Computed values

Within HSE06, on the structure from r2SCAN+U, of the electrons alone, at long wavelengths, Sr4V4O11 (space group Cmmm) (remark: relaxed again into space group C2/m) is found to have an index of refraction (n) of 2.290 and an optical anisotropy Δn of 0.171.